Simulation summary

Formula, Symmetry, System, Method, Remark, Result
4H-SrMnO3, -, "uniaxial strain ∥ [1-100]: +2.4%, transverse dimensions constant", GGA-PBEsol, not the ground state, mean distance to the closest neighbouring atom 2.055 angstrom; minimum first-shell distance around Sr 2.711 angstrom; distance from Sr to its farthest first-shell neighbor 2.876 angstrom
rhombohedral MoS2, -, "[0001], [11-20] shear strain component = +1.5%", PBE+D3(BJ), -, mean distance to the closest neighbouring atom 2.398 angstrom; minimum first-shell distance around Mo 2.398 angstrom; distance from Mo to its farthest first-shell neighbor 2.401 angstrom
TiSiC2, P6_3mc, using the HfSiC2 cell parameters, GGA-PBEsol, -, mean distance to the closest neighbouring atom 1.982 angstrom; average of the 4 shortest interatomic distances from the Ti site 2.078 angstrom
ordered W0.5Mo0.5C, Pmm2, "[100], [010] shear strain component = +2.25%", GGA-PBEsol, -, mean distance to the closest neighbouring atom 2.167 angstrom; minimum first-shell distance around Mo 2.168 angstrom; distance from Mo to its farthest first-shell neighbor 2.210 angstrom
colquiriite-type LiCaCrF6, -, "[1-100], [0001] shear strain component = +4.5%", GGA-PBEsol, -, mean distance to the closest neighbouring atom 1.950 angstrom; minimum first-shell distance around Li 1.989 angstrom; distance from Li to its farthest first-shell neighbor 2.046 angstrom
TiMoSi2, Pmm2, +1.5% biaxial (001) strain at constant perpendicular cell length, r²SCAN, -, mean distance to the closest neighbouring atom 2.638 angstrom; minimum first-shell distance around Mo 2.625 angstrom; distance from Mo to its farthest first-shell neighbor 3.163 angstrom
HfSn3Se8, -, "sheet, +2% equibiaxial in-plane strain", GGA-PBEsol, -, mean distance to the closest neighbouring atom 2.706 angstrom; z_max − z_min of the atomic positions 3.161 angstrom; minimum first-shell distance around Sn 2.712 angstrom; distance from Sn to its farthest first-shell neighbor 2.777 angstrom
In2Ga2P3Sb, Pm, using the In2Ga2As3Sb cell parameters, GGA-PBEsol, -, mean distance to the closest neighbouring atom 2.515 angstrom; average of the 4 shortest interatomic distances from the P site 2.539 angstrom
TaMoAs2Cl2, P-6m2, on the lattice of TaMoP2Cl2, PBE+D3(BJ), -, mean distance to the closest neighbouring atom 2.536 angstrom; average of the 3 shortest interatomic distances from the As site 2.564 angstrom
La4FeCuO8, Cmmm, "+1.6% biaxial strain in the (010) plane, other dimensions held", GGA-PBEsol, -, mean distance to the closest neighbouring atom 2.187 angstrom; minimum first-shell distance around Fe 1.898 angstrom; distance from Fe to its farthest first-shell neighbor 1.898 angstrom
In2Si2O7, C2/m, +2% biaxial (001) strain at constant perpendicular cell length, GGA-PBEsol, -, mean distance to the closest neighbouring atom 1.739 angstrom; minimum first-shell distance around Si 1.629 angstrom; distance from Si to its farthest first-shell neighbor 1.656 angstrom
ordered Ta0.5Nb0.5Al5, P312, +2.25% biaxial (0001) strain at constant perpendicular cell length, GGA-PBE, -, mean distance to the closest neighbouring atom 2.824 angstrom; minimum first-shell distance around Al 2.816 angstrom; distance from Al to its farthest first-shell neighbor 3.044 angstrom
Ba2Hf2As3Br3, P-6m2, on the lattice of Ba2Hf2P3Br3, GGA-PBEsol, -, mean distance to the closest neighbouring atom 2.836 angstrom; average of the 2 shortest interatomic distances from the As site 2.628 angstrom
KYO2, R-3m, using the KBiO2 cell parameters, GGA-PBE, -, mean distance to the closest neighbouring atom 2.513 angstrom; average of the 6 shortest interatomic distances from the Y site 2.376 angstrom
cubic perovskite BaTiO3, -, "uniaxial strain ∥ [110]: +1.5%, transverse dimensions constant", GGA-PBEsol, -, mean distance to the closest neighbouring atom 2.162 angstrom; minimum first-shell distance around O 1.991 angstrom; distance from O to its farthest first-shell neighbor 2.006 angstrom
SnGe9Si2, P3m1, +2.4% biaxial (0001) strain at constant perpendicular cell length, GGA-PBEsol, -, mean distance to the closest neighbouring atom 2.483 angstrom; minimum first-shell distance around Ge 2.443 angstrom; distance from Ge to its farthest first-shell neighbor 2.667 angstrom
K2LiOs2O6, R-3, on the lattice of Rb2LiOs2O6, GGA-PBE, -, mean distance to the closest neighbouring atom 2.188 angstrom; average of the 11 shortest interatomic distances from the K site 3.027 angstrom
NbS2, -, sheet, GGA-PBE, -, mean distance to the closest neighbouring atom 2.483 angstrom; z_max − z_min of the atomic positions 3.076 angstrom; unit-cell edge length a 3.377 angstrom; average of the 3 shortest interatomic distances from the S site 2.483 angstrom
SnS2, Fd-3m, +1% biaxial (001) strain at constant perpendicular cell length, GGA-PBE, -, mean distance to the closest neighbouring atom 2.604 angstrom; minimum first-shell distance around S 2.604 angstrom; distance from S to its farthest first-shell neighbor 2.615 angstrom
ordered PdGe0.5Si0.5, P2_1/m, +2.25% biaxial (010) strain at constant perpendicular cell length, GGA-PBEsol, -, mean distance to the closest neighbouring atom 2.475 angstrom; minimum first-shell distance around Ge 2.538 angstrom; distance from Ge to its farthest first-shell neighbor 2.920 angstrom
InGaSeTe2, -, sheet, GGA-PBE, doubtful: the cell's symmetry or starting geometry may have kept it from a lower structure, mean distance to the closest neighbouring atom 2.702 angstrom; z_max − z_min of the atomic positions 7.008 angstrom; unit-cell edge length a 3.997 angstrom; unit-cell parameter b 7.397 angstrom; average of the 6 shortest interatomic distances from the Ga site 2.996 angstrom
ordered NbW0.75Mo0.25, Pm, -4.5% biaxial (001) strain at constant perpendicular cell length, r²SCAN, -, mean distance to the closest neighbouring atom 2.672 angstrom; minimum first-shell distance around W 2.672 angstrom; distance from W to its farthest first-shell neighbor 2.804 angstrom
TiTaRuCo5, Pmm2, "+2% biaxial strain in the (100) plane, other dimensions held", r²SCAN, -, mean distance to the closest neighbouring atom 2.559 angstrom; minimum first-shell distance around Ti 2.540 angstrom; distance from Ti to its farthest first-shell neighbor 2.627 angstrom
Ge2N2O, Cmc2_1, -3% biaxial (010) strain at constant perpendicular cell length, GGA-PBE, -, mean distance to the closest neighbouring atom 1.804 angstrom; minimum first-shell distance around O 1.785 angstrom; distance from O to its farthest first-shell neighbor 1.785 angstrom